Ru(CO)5 adsorbed on Ru(0001) precovered with 10.1 H per nm², 1.59 nm² cell
functional: r2SCAN+rVV10//rev-vdW-DF2
remark: the same calculation in rev-vdW-DF2 missed its lab check on clean surfaces; a ligand is bound by another atom than usual; an adsorbed state may be short-lived; it may split as it lands; the search may have missed a lower arrangement of the layer
adsorption energy difference from the bare surface (positive if weaker): 0.58 eV